Simulation summary

Lu6(BO3)4(CO3)2(C2O4) (#14), compare: mixture by DFT-LDA → V_0 (LDA) 11.74 A^3/atom, E_f (LDA) -2.876 eV/atom
half-Heusler TiPdSb, compare: mixture by DFT-LDA → V_0 (LDA) 18.93 A^3/atom, E_f (LDA) -0.522 eV/atom, maximum local magnetic moment (LDA) 0.00 Bohr magnetons